Q: What does r²SCAN+rVV10 give for K2CeSbSe4 in P2/m?
A: The DOS effective mass md* of the conduction band is 0.61 mₑ, the CB effective density of states at 300 K is 1.2e+19 cm⁻³, the energy distance to the next-lowest conduction band with the same spin orientation is 0.50 eV, the effective hole mass for density of states calculations is 26 mₑ, the effective density of states in the valence band at 300 K is 3.3e+21 cm⁻³ and the splitting between the top valence band and the next same-spin band is 1.12 eV.

Q: What does hybrid DFT (HSE06) give for C3H6N2O4 in No. 14?
A: The calculated VBM–CBM gap is 5.54 eV.

Task: estimate the DFT (r2SCAN) result for La2AgMnSe5 in No. 63.
Answer: manganese 3d band centre (filled states only, Fermi level at zero) -3.43 eV, selenium 4p occupation number per atom 4.7 and selenium 4p band centre (filled states only, Fermi level at zero) -3.01 eV

Task: estimate the r²SCAN+U result for Bi5Fe2O12 in No. 12.
Answer: hole effective mass along b 1.4 mₑ, mh* (25° from a*) 3.4 mₑ and mh at 25° to [001] 4.7 mₑ

Task: estimate the DFT (r2SCAN) result for α-LiGaSiO4.
Answer: average QTAIM atomic volume of Li 3.0 Å^3, average QTAIM atomic volume of Ga 8.6 Å^3, average QTAIM atomic volume of Si 2.8 Å^3 and average QTAIM atomic volume of O 16.3 Å^3

Task: estimate the DFT (r2SCAN) result for CuGaSe2 in No. 156.
Answer: interband ε2 at 3 eV 5.7 and interband ε2 at 5 eV 12

Q: What does DFT (r2SCAN) give for YSc5Ga3 in No. 193?
A: The unscreened plasma frequency is 2.48 eV, the root-mean-square Fermi velocity is 2.40 ×10⁵ m/s, the product of electrical resistivity ρ and carrier mean free path λ is 21.3 ×10⁻¹⁶ Ω m², the minimum plasma energy ħω_p is 2.21 eV, the max. plasma freq. is 2.96 eV and the product of resistivity and electron mean free path along the most favourable axis is 14.9 ×10⁻¹⁶ Ω m².

Q: What does DFT (r2SCAN) give for ThNiSiH in No. 156?
A: The bare conduction-electron plasma energy Ep is 3.72 eV, the smallest principal value of unscreened ħω_p is 3.14 eV, the lowest plasmon energy is 15.10 eV, the total solar absorptance of an opaque surface is 51 %, the T_lum (film thickness 10 nm) is 30 % and the energy width ΔE of the hyperbolic window is 0.00 eV.

Q: What does DFT (r2SCAN) give for K2UPuN4 in P2/m?
A: The electron effective mass along a is 5.6 mₑ, the conduction-band effective mass along b is 6.6 mₑ and the effective mass of electrons along the ab-plane normal is 31 mₑ.

Q: What does r²SCAN+rVV10 give for Y3MnTe in P21/m?
A: The principal EFG component Vzz at the Mn site is -3.27 ×10²¹ V/m², the (Vxx − Vyy)/Vzz at the Mn site is 0.66, the magnitude of e²qQ/h at the Mn site is 26.1 MHz, the max. NQR freq. (Mn) is 7.31 MHz, the principal EFG component Vzz at the Te site is -9.12 ×10²¹ V/m² and the (Vxx − Vyy)/Vzz at the Te site is 0.29.

Task: estimate the r²SCAN+U result for Na3Fe2(PO4)3 in No. 15.
Answer: shear modulus of elasticity 55.8 GPa, Young's modulus (Y) 143 GPa, ν 0.28, mass density 3.25 g/cm³, bulk modulus under hydrostatic loading 104 GPa and universal elastic anisotropy index 0.22

Task: estimate the DFT (r2SCAN) result for Rb3CmSb2O6 in P-3m1.
Answer: minimum Sb–O interatomic distance 1.94 angstrom, Cm–O nearest-neighbor distance 2.35 angstrom and minimum Rb–O interatomic distance 3.02 angstrom